We ran HSE on Al9LaY2 [R-3m] (remark: doubtful: it includes the strain energy of another functional's geometry) and found that its formation energy per atom is -0.46 eV per atom.